Task: estimate the DFT (PBEsol) result for a single Zn adatom on α-cristobalite SiO2(101) with 4.9 single silanols per nm² (prior to any reaction with the substrate) (remark: the same calculation in r2SCAN+rVV10 missed its lab check).
Answer: single-atom adsorption strength relative to the gas-phase atom (higher = more strongly bound) 0.07 eV

Task: estimate the DFT (r2SCAN) result for an Ni atom dissolved interstitially in amorphous Ta3N5 (charge state q = 0, lowest-energy site per supercell, averaged over supercells) (remark: not checked against measurements; a learned potential made the glass; charge or spin leaves the guest in some cells; an electronic state is unsure).
Answer: solution energy with bulk nickel as the reference state 0.01 eV and E_sol vs. isolated Ni atom -4.58 eV

Task: estimate the r2SCAN with semicore states result for an O atom (bonded to 1 In, 2 Ga and 1 Zn at 1.90 to 2.31 Å) in a-InGaZnO (In:Ga:Zn = 3:1:1) (quenched, defect-free, sample ID 6) (remark: such values missed their lab check; a learned potential made the glass).
Answer: NQCC C_Q for ¹⁷O 3.39 MHz

Q: What does DFT (r2SCAN) give for a substitutional Al impurity (AlGe) in diamond-cubic germanium [Fd-3m, no. 227] (at the measured lattice, charge -1, Td symmetry, local vibrational mode: the only one, 3-fold degenerate)?
A: The ν_harm is 378 1/cm and the harmonic wavenumber for a supercell of 64 lattice sites with single-k-point sampling is 384 1/cm.

Q: What does DD-RSH-CAM give for Er on Y's site in rhombohedral YOF [R-3m] (remark: a charge may not be stable; the carriers may be the host's own; the host's gap may be too wide; 4f levels left out)?
A: The (−/2−) level relative to the valence band maximum is 7.66 eV and the (−/2−) level's depth below the conduction band minimum is 0.86 eV.

Q: What does r2SCAN+rVV10//rev-vdW-DF2 give for the reaction chd* → cyclo[CH2CHCHCHCHCH]* + H* on Ru(0001) precovered with 1.3 dmbd per nm² (1.59 nm² cell, chd: 1,3-cyclohexadiene, dmbd: 2,3-dimethylbutadiene) (remark: the same calculation in rev-vdW-DF2 missed its lab check on clean surfaces' barriers)?
A: The activation energy from the adsorbed reactant is 0.01 eV.

Task: estimate the optB88-vdW//rev-vdW-DF2 result for Pt(CH2CCH2)/Pt(111) (remark: the same calculation in rev-vdW-DF2 missed its lab check).
Answer: formation energy (reference species: Pt(s), CH4(g), H2(g)) 3.17 eV

Task: estimate the HSEsol result for the Lu-F pair (LuHf–FO) in monoclinic hafnium dioxide (most stable geometry for each charge state) (remark: the supercell may bias an open shell's anisotropy; not checked against measurements).
Answer: linear strain dependence of the formation energy under in-plane biaxial tension on (001), defect charge +1, Fermi level pinned at the valence band edge -75 meV/% and slope of defect formation energy vs. tensile strain, uniaxial stress along [100], charge +1, Fermi level at the valence band edge -13 meV/%

Task: estimate the PW6B95-D3(BJ)//ωB97X-D3(BJ) result for the gas-phase ligand exchange IrF6 + Ga(CH3)3 → Ir(CH3)F5 + Ga(CH3)2F (remark: not checked against measurements; strong spin-orbit coupling is left out).
Answer: molar reaction enthalpy Δ_rH at T = 298 K -133.2 kJ mol⁻¹

Task: estimate the G0W0@ωB97X-D3(BJ)//ωB97X-D3(BJ) result for gaseous HfCp2Me2 (name: bis(cyclopentadienyl)dimethylhafnium) (remark: not checked against measurements).
Answer: ionisation energy of occupied level 13, counted from the highest, degenerate levels grouped 20.7 eV, ionisation energy of occupied level 14, counted from the highest, degenerate levels grouped 22.6 eV, ionisation energy of occupied level 15, counted from the highest, degenerate levels grouped 27.1 eV and ionisation energy of occupied level 16, counted from the highest, degenerate levels grouped 39.2 eV

Task: estimate the ωB97M-V/SMD//B3LYP-D4 result for In–As bond scission in In(OH)2(H2O)-AsH2, a molecular model of InAs, via acidic hydrolysis with H3O⁺ in water (microsolvated by 2 additional H2O, c(etchant) = 1 mol/L, bond hydrolysis) (remark: this method missed its lab check; the metal has fewer neighbors than in many solids, so may react far more easily than its film; the metal may hold too few waters; ωB97M-V's barriers on metals are below measured ones).
Answer: Gibbs free energy barrier at 25 °C (largest rise from the reactants or any preceding minimum) 104.5 kJ mol⁻¹ and decadic logarithm of the Eyring–Polanyi rate per bond in s⁻¹ at 25 °C with etchant at 1 mol dm⁻³ -5.5

Q: What does LAK on r2SCAN geometries give for an O atom (bonded to 3 Ga; 2.84 Å from the defect) at an O vacancy (charge +2; the missing O was bonded to 3 Ga; nearest metals Ga at 1.9 Å, Ga at 2.1 Å, Ga at 2.4 Å, Ga at 3.1 Å and In at 3.3 Å) in amorphous In-Ga oxide (In:Ga = 1:2) (remark: such values missed their lab check; a learned potential made the glass)?
A: The NQCC C_Q for ¹⁷O is 6.02 MHz.